{"formula": "Ti₄VN₅", "sg": "C2/m", "xc": "PBEsol", "calculated energy band gap [eV]": 0.0}
{"formula": "ZnIn2TiO6", "sg": "R3", "xc": "r2SCAN+rVV10", "electron self-trapping energy [eV]": 0.25, "electron polaron level depth (E_CBM − ε_pol) [eV]": 1.06}
{"formula": "zinc-blende BP", "sg": "F-43m", "xc": "G₀W₀@r2SCAN", "calculated fundamental band gap from G₀W₀ [eV]": 2.14, "lab value": "band gap = 2.1 eV (zincblende, 300 K)"}
{"formula": "orthorhombic Bi2Se3", "sg": "Pnma", "xc": "r2SCAN", "crystal density [g/cc]": 7.31, "energy relative to competing phases [meV/atom]": 14, "E_coh per atom [eV atom⁻¹]": 2.85, "lab value": "Bi2Se3 (R-3m): density = 7.66 g/cm³, cohesive energy = 2.62 eV per atom (heats of formation)"}